Computed values

crystal, space group, functional, result
BaNi2As2, C2/m, DFT-PBEsol, electronic density of states near the Fermi level (within about 0.4 eV) 0.693 states/eV per atom
Ti2CoCu, P4/nmm, BLYP, electronic density of states near the Fermi level (within about 0.4 eV) 0.944 states/eV per atom; degree of spin polarisation around EF -26.47 %; maximum site-projected spin moment 1.325 μB